## InGaAl2O6 (space group R3)
PBEsol results
electron effective mass: 0.31 m_e

## monoclinic PtSnS₂Se₂ (space group P2/m), 2D sheet, 1 layer thick
r2SCAN+rVV10 results
electron effective mass: 0.45 m_e